DFT results

SnZnPdIr (I-4m2, tetragonal) was studied in r²SCAN+SOC, where its density of states within about 0.2 eV of the Fermi level equals 0.316 states/eV per atom and its mean Fermi velocity equals 7.482 10⁵ m/s.
A thin film exposing the (100) face of CuPt2Hf (about 8 Å thick ({110} on the underlying tetragonal axes)) was studied in PBEsol, where its density of states within about 0.2 eV of the Fermi level equals 0.848 states/eV per atom.